DFT results

PBEsol gives MgIn2Ga in F222 (remark: doubtful: the cell and its end members may not have kept one structure) a mixing energy relative to In₃Ga and Mg₃Ga in the I4/mmm structure of -49.20 meV atom⁻¹.